First-principles data

* Ag2Ca4N [I41/amd]: r²SCAN bulk modulus B 45 GPa
* AgAlO4Zn2 [I-42m]: r²SCAN ab-plane hole mass 2.0 m_0, c-axis hole effective mass 7.4 m_0
* AgBaO6Se2 [C2/c]: r²SCAN electron DOS effective mass 9.3 m_0, effective density of states at the conduction band edge at 300 K 7.1e+20 cm⁻³, ΔE to next CB (same spin) 3.51 eV, hole eff. mass 2.9 m_0, effective hole mass for density of states calculations 3.9 m_0, valence-band effective DOS at 300 K 2e+20 cm⁻³
* EuI3In [Cmcm]: r2SCAN+rVV10 shifted to the HSE06 gap refractive index n along [100] at λ = 589 nm 2.20, b-axis refractive index at 589 nm 2.15, n (E ∥ c, λ = 589 nm) 2.12
* GePd2 [P4/nmm]: r²SCAN density of states at the Fermi energy 0.18 per eV per atom
* BeGeLi2S4 [I-4]: r²SCAN linear pressure coefficient of Eg -15.7 meV/GPa, calculated bandgap volume deformation potential αV 0.81 eV, bulk modulus 51.6 GPa
* AgAsLaO [P4/nmm]: r²SCAN density of states at the Fermi energy 0.55 per eV per atom
* Ag2Au6Mg [C2/m]: r²SCAN ε′(633 nm) -16, imaginary part of the relative permittivity at 633 nm 5.4